{"formula": "CdPbSnS3", "sg": "Pm", "xc": "GGA-PBE", "remark": "doubtful: the gap is so narrow that the bands may be inverted", "mean electron effective mass [m_e]": 0.19}